Calculated properties

crystal; space group; method; result
triclinic Na₂Mg₃Mo₄O₁₆ (101); P1; r²SCAN; γ_surf 0.4 J/m2
tetragonal Si₂BP; I-42d; phonons at Γ and the response to a field (r2SCAN+rVV10); "static dielectric constant εs (AMSET input) 11.8; effective POP energy 81 meV"
rhombohedral CaIn₁₀O₁₆ (11-20); R3m; r²SCAN; γ_surf 1.2 J/m2
triclinic BiCoO(AsO₄); P-1; HSE06, on the structure from r2SCAN+U; ion-clamped dielectric constant 4.06
trigonal Sr₄Ta₂O₉; P-3c1; r2SCAN, of the electrons alone, at long wavelengths; "optical anisotropy Δn 0.040; refractive index 1.888"
tetragonal AgZn₂GaS₄; I-42m; r2SCAN's bands fitted to HSE06's (with spin-orbit coupling); HSE06+SOC band gap of the bands used 2.77 eV
trigonal Sr₉Pb₃N₂ (10-10); P-3m1; r²SCAN; E_vac − EF 3.0 eV
orthorhombic Be₂PN₃; Cmc2₁; phonons at Γ and the response to a field (r2SCAN); "static dielectric constant εs (AMSET input) 8.7; effective POP energy 128 meV"